Calculated properties

compound & space group & system & theory & nitrogen adsorption energy calculated with the RPBE functional [eV] \\
\hline
Li24BeZn7P4 & P3m1 & (0001) surface & RPBE & -1.38 \\